BaTiO3 in its perovskite form, (110) film clamped to the lattice of SrRuO3, space group Amm2 by DFT-PBEsol (remark: not checked against measurements) -> strain energy with respect to the stress-free structure 57.9 meV per formula unit, average in-plane stress (tensile positive) -7.4 GPa, imposed biaxial strain (positive values are tensile) -2.26 %
CaHfO3 in its perovskite form, (111)-oriented film under -2% biaxial strain, space group P21/c by DFT (LDA) (remark: not checked against measurements) -> strain energy with respect to the stress-free structure 37.1 meV per formula unit, average in-plane stress (tensile positive) -5.1 GPa
SrTiO3 in its perovskite form, (111)-oriented film under -0.5% biaxial strain, space group P-1 by DFT (LDA) (remark: not checked against measurements) -> strain energy with respect to the stress-free structure 3.3 meV per formula unit, average in-plane stress (tensile positive) -1.8 GPa
Ruddlesden-Popper Ca3Ti2O7, (001) film at -2% biaxial strain, space group Cmc21 by DFT-PBEsol (remark: not checked against measurements) -> strain energy with respect to the stress-free structure 80.2 meV per formula unit, average in-plane stress (tensile positive) -4.3 GPa
SrTiO3 in its perovskite form, Cc-phase film, (110) orientation, epitaxially clamped to BaSnO3 by DFT (LDA) (remark: not checked against measurements) -> strain energy with respect to the stress-free structure 353.4 meV per formula unit, average in-plane stress (tensile positive) 13.8 GPa, imposed biaxial strain (positive values are tensile) 6.00 %
Zr-alloyed SrTiO3 perovskite with 1 Zr on the Ti sublattice per 4 formula units, (001)-oriented film under +1% biaxial strain, space group P1 by r2SCAN+rVV10 (remark: not checked against measurements; for one orientation of the dopants) -> strain energy with respect to the stress-free structure 19.2 meV per formula unit, average in-plane stress (tensile positive) 3.0 GPa
KNbO3 in its perovskite form, (001) film at +2% biaxial strain, space group Amm2 by DFT-PBEsol (remark: not checked against measurements) -> strain energy with respect to the stress-free structure 18.0 meV per formula unit, average in-plane stress (tensile positive) 2.7 GPa
perovskite SrTiO3 with 4 Ba for Sr in 8 formula units, one quasi-random cell, (001) film clamped to the lattice of SrMoO3, space group Cc by DFT (LDA) (remark: not checked against measurements; for one orientation of the dopants) -> strain energy with respect to the stress-free structure 1.7 meV per formula unit, average in-plane stress (tensile positive) 1.1 GPa, imposed biaxial strain (positive values are tensile) 0.46 %
La/Al co-doped SrTiO3 perovskite (1 La replacing Sr and 1 Al replacing Ti per 4 f.u.), (001) film strained to lattice-match SrMoO3, minimum-energy configuration among those sampled, P1 space group by DFT-PBEsol (remark: not checked against measurements; for one orientation of the dopants) -> strain energy with respect to the stress-free structure 66.5 meV per formula unit, average in-plane stress (tensile positive) 6.5 GPa, imposed biaxial strain (positive values are tensile) 2.37 %
RP-structured Sr3Ti2O7, (001) film at +2% biaxial strain, space group Cmc21 by DFT (LDA) (remark: not checked against measurements; functionals give different space groups) -> strain energy with respect to the stress-free structure 113.3 meV per formula unit, average in-plane stress (tensile positive) 5.3 GPa
perovskite SrTiO3 with 1 Hf for Ti in 4 formula units, (001) film at +3% biaxial strain, space group P2 by DFT-PBEsol (remark: not checked against measurements; for one orientation of the dopants; its symmetry isn't settled) -> strain energy with respect to the stress-free structure 83.4 meV per formula unit, average in-plane stress (tensile positive) 5.9 GPa
rutile-type TiO2, (001)-oriented film under +1% biaxial strain, space group I212121 by DFT-PBEsol (remark: not checked against measurements; its symmetry isn't settled) -> strain energy with respect to the stress-free structure 6.3 meV per formula unit, average in-plane stress (tensile positive) 3.1 GPa